With r2SCAN+rVV10, we obtain for In<sub>3</sub>Tl<sub>2</sub>KCl<sub>6</sub> (C2/m) a conduction-band effective mass of 0.42 m_0.
Calculations on GaScZnO<sub>4</sub> (Imma) with DFT (r2SCAN) yield a conduction-band effective mass of 0.32 m_0.
Calculations on SrNa<sub>4</sub>Ge<sub>2</sub>Se<sub>6</sub> (C2) with r2SCAN+rVV10 yield a conduction-band effective mass of 0.72 m_0.
Calculations on SnBi<sub>2</sub>BaS<sub>6</sub> (R3) with r2SCAN+rVV10 yield a conduction-band effective mass of 1.20 m_0.
With r2SCAN+rVV10, we obtain for C<sub>14</sub>H<sub>21</sub>NO<sub>3</sub>Si (P-1) a conduction-band effective mass of 11.00 m_0.
With r2SCAN+U, we obtain for NiKPO<sub>4</sub> (Pna2<sub>1</sub>) a conduction-band effective mass of 36.00 m_0.
With r2SCAN+U, we obtain for UCdCsI<sub>6</sub> (P312) a conduction-band effective mass of 1.10 m_0.
Calculations on C13H11NSSe (P-1) with r2SCAN+rVV10 yield a conduction-band effective mass of 8.60 m_0.
Calculations on Rb6O2Se (P31m) with r2SCAN+rVV10 yield a conduction-band effective mass of 0.36 m_0.
Calculations on MoPO4 (Cmcm, No. 63) with r2SCAN+U yield a conduction-band effective mass of 1.20 m_0.
Calculations on IrCoTi<sub>2</sub>Li<sub>2</sub>Si<sub>2</sub> (P-4m2) with DFT (r2SCAN) yield a conduction-band effective mass of 1.80 m_0.
Calculations on ZrAgCl<sub>6</sub> (C2/m) with r2SCAN+rVV10 yield a conduction-band effective mass of 6.80 m_0.
With DFT (r2SCAN), we obtain for ThLi<sub>2</sub>K<sub>2</sub>S<sub>4</sub> (C2/m) a conduction-band effective mass of 1.10 m_0.
With r2SCAN+rVV10, we obtain for C<sub>12</sub>H<sub>12</sub>NaO<sub>12</sub>Sm (C222<sub>1</sub>) a conduction-band effective mass of 3.40 m_0.
Calculations on CdBeTe2 (P-4m2) with r2SCAN+rVV10 yield a conduction-band effective mass of 0.33 m_0.
Calculations on W<sub>2</sub>CuSmO<sub>8</sub> (P-1) with DFT (r2SCAN) yield a conduction-band effective mass of 4.50 m_0.
With r2SCAN+rVV10, we obtain for Tl3AlCl6 (Cmc21) a conduction-band effective mass of 1.00 m_0.
With r2SCAN+rVV10, we obtain for C<sub>12</sub>H<sub>13</sub>CdCl<sub>2</sub>N<sub>5</sub> (P-1) a conduction-band effective mass of 4.90 m_0.
Calculations on Nb3AtBr7 (P3m1) with r2SCAN+rVV10 yield a conduction-band effective mass of 6.40 m_0.
Calculations on Li2CaHfSe4 (P2/m) with DFT (r2SCAN) yield a conduction-band effective mass of 0.52 m_0.
With r2SCAN+rVV10, we obtain for C<sub>26</sub>H<sub>32</sub>Cl<sub>2</sub>N<sub>4</sub>NiO<sub>2</sub> (P-1) a conduction-band effective mass of 28.00 m_0.
With DFT (r2SCAN), we obtain for terlinguaite (Hg<sub>2</sub>OCl) a conduction-band effective mass of 0.80 m_0.
With r2SCAN+rVV10, we obtain for Bi<sub>2</sub>Cs<sub>3</sub>P<sub>3</sub>S<sub>12</sub> (P2<sub>1</sub>/c) a conduction-band effective mass of 1.50 m_0.
With r2SCAN+rVV10, we obtain for Tl<sub>3</sub>NaRb<sub>4</sub>Br<sub>8</sub> (R-3m) a conduction-band effective mass of 0.53 m_0.